Computed values

According to DFT (r2SCAN), Li₂PtSe₅Te (P1̄, #2) (spin polarization neglected) has a volume of 22.1 Å³/atom.
At the DFT (r2SCAN) level, SiTi₄ (C2/m, #12) shows a volume of 16.2 Å³/atom.
According to DFT (r2SCAN), Mo₂SiZr₂ (P1̄, #2) has a volume of 17.9 Å³/atom.
At the DFT (r2SCAN) level, In₇Se₁₄V₄ (P3, #143) shows a volume of 28.4 Å³/atom.